First-principles data

| Formula | Case | Method | Remark | Nuclear quadrupole coupling constant C_Q of ⁷¹Ga [MHz] |
|---|---|---|---|---|
| amorphous InGaZnO4 of low density (5.24 g/cm³) | Ga atom (bonded to 4 O; 2.43 Å from the defect) at an O vacancy holding two H (charge +2; as one H on metal and a hydroxyl; the missing O was bonded to 2 Ga and 1 Zn; nearest metals Ga at 1.7 Å, Ga at 1.9 Å, In at 4.0 Å, Ga at 4.0 Å and Zn at 4.2 Å) | LAK on r2SCAN geometries | such values missed their lab check; a learned potential made the glass | 9.5 |